DFT results

AuNaI₄ (space group #22) by GGA-PBE -> energy of formation -0.4 eV per atom
Cr₃Ti₂ZrGe₃ (space group #38) by r²SCAN -> energy of formation -0.5 eV per atom
MoLi₂N₂ (space group #164) by HSE -> energy of formation -0.5 eV per atom
Ir₃Ni₂Hf₃B₂ (space group #55) by r²SCAN -> energy of formation -0.7 eV per atom
TiSe₂ (titanium(IV) selenide) (space group #164), without spin polarization by GGA-PBE -> energy of formation -1.1 eV per atom
ZnCuScY (space group #129) by GGA-PBEsol -> energy of formation -0.3 eV per atom
Y(OH)₃·H₂O (space group #7) by r²SCAN+rVV10 -> energy of formation -1.8 eV per atom
Ru₃Lu₂B₁₀ (space group #10) by GGA-PBE -> energy of formation -0.4 eV per atom
Ni3Be2Sb2 (space group R-3m) by r²SCAN+rVV10 -> energy of formation -0.3 eV per atom
AgF₂ (argentic fluoride) (space group #12) by r²SCAN+rVV10 -> energy of formation -1.3 eV per atom [lab value: AgF2 (Pbca): formation enthalpy -86 kcal/mol (298 K)]
MgSe (space group P4332) by r²SCAN+rVV10 -> energy of formation -1.0 eV per atom [lab value: MgSe (NaCl type (B1), Fm-3m): formation enthalpy -272 kJ/mol (298 K)]
ReWSiN₃ (space group #164) by r²SCAN -> energy of formation -0.7 eV per atom
KSiBO₄ (space group #5) by HSE -> energy of formation -2.6 eV per atom
KMgBe3F9 (space group P-6) by r²SCAN -> energy of formation -3.5 eV per atom
MoSrRa₂O₆ (space group #87) by r²SCAN -> energy of formation -2.8 eV per atom
Li2MgW2O8 (space group P-1) by r²SCAN -> energy of formation -2.5 eV per atom
BaPoF₄ (space group #140) by r²SCAN -> energy of formation -3.0 eV per atom
MoLuI₂Cl₄ (space group #51) by r²SCAN+U -> energy of formation -1.6 eV per atom
LiCrC₂N₄ (space group #15) by GGA-PBE -> energy of formation -0.3 eV per atom
K₂ReF₆ (dipotassium hexafluororhenate) (space group #225) by GGA-PBE -> energy of formation -2.5 eV per atom
WOsCsO₆ (space group #74) by r²SCAN+rVV10 -> energy of formation -1.9 eV per atom
Mn2F3 (space group P-3m1) by r²SCAN+U -> energy of formation -2.4 eV per atom
ThLaS₃ (space group #161) by r²SCAN+rVV10 -> energy of formation -2.2 eV per atom
TiNiNa₂O₄ (space group #13) by r²SCAN -> energy of formation -2.3 eV per atom